Computed values

formula; symmetry; functional; mean atomic volume [A^3/atom]
lanthanum bismuth scandium oxide (LaBiSc2O6); Pmc21, #26; HSE06 hybrid DFT; 13.2
titanium zinc oxide (Ti4Zn2O); Fd-3m, #227; r2SCAN meta-GGA; 13.7